DFT results

The (Hf_La–Y_La) defect complex in hexagonal La₂O₃ (P3̄m1, #164) (charge 0, spin 1/2, about C1 symmetry, nucleus: La with 7 O at 2.37 to 3.11 Å, 3.62 Å from the atom with the most spin) was studied in r2SCAN on HSE06 geometries (remark: the isotropic part lacks core polarization), where its A_iso(¹³⁹La) equals 62.1 MHz and its lanthanum-139 axial hyperfine parameter b (with A∥ = a + 2b) equals 7.15 MHz.